1. GaAs(110), with one OH on each top Ga and one H on each top As, etch step *Ga + *OH + HBr(g) → *Ga-Br + H2O(g) (HBr turning OH into H2O), 1.35 nm² surface cell: r²SCAN+rVV10 (remark: the saddle covers only a later part of the step; the surface is metastable, as it has a lower form) interatomic Ga-Br distance in the activated complex (bond made by the reaction) 3.17 Å, interatomic O-H distance in the activated complex (bond made by the reaction) 0.99 Å, bromine-hydrogen distance in the transition-state geometry, for the bond that breaks 2.15 Å, oxygen-gallium distance in the transition-state geometry, for the bond that breaks 1.99 Å, lower bound on the imaginary frequency of the transition state 48 1/cm
2. wurtzite GaN doped with 4.17% Nd on the cation sites, single-domain, fully relaxed Ga46Nd2N48 supercell, one special quasi-random structure: HSE06 (remark: the same calculation in r2SCAN+rVV10 missed its lab check) piezoelectric coefficient d33 3.2 pm/V, piezoelectric coefficient d31 -1.6 pm/V, piezoelectric coefficient d15 -3.5 pm/V, d33,f piezo coefficient of a clamped thin film (c-axis direction) 2.29 pm/V